Formula	Case	Method	Remark	Result
a free-standing (101) film of 5 cation layers cut from tetragonal (P42/nmc) HfO2	indexed on a 3.6 × 3.6 × 5.2 Å cell, with 2 H2O taken up on each face per 45 Å² cell	PBEsol on r²SCAN+rVV10 geometries	not checked against measurements; it may have no barrier to the lower form; sensitive to the arrangement of H; only metastable	vacuum-level difference ΔE_vac between the two sides (absolute value) 0.01 eV
a free-standing (110) film of 6 cation layers cut from tetragonal (P42/nmc) ZrO2	indexed on a 3.6 × 3.6 × 5.2 Å cell, with 2 H2O taken up on each face per 26 Å² cell	r²SCAN+rVV10	not checked against measurements; sensitive to the arrangement of H	vacuum-level difference ΔE_vac between the two sides (absolute value) 0.01 eV; Δ(E_vac − E_VBM) relative to the bare film (bulk VBM, mean of the two faces) -2.00 eV